First-principles data

| Compound | System | Method | Remark | ¹⁴N isotropic hyperfine coupling constant [MHz] | Axial part b of the ¹⁴N hyperfine interaction (A∥ = a_iso + 2b) [MHz] | Quadrupolar coupling constant C_Q for nitrogen-14 [MHz] | Spin density integrated over the atom's Voronoi cell [electrons] |
|---|---|---|---|---|---|---|---|
| AlN | Hf_Al–V_Al center, charge +1, spin 3/2, about Cs symmetry, nucleus: N with 2 Al at 1.84 Å and 1 Hf at 1.96 Å, 3.27 Å from the atom with the most spin | PBEsol on HSE06 geometries | the ground state is unsure | 5.61 | 3.55 | -1.84 | 0.247 |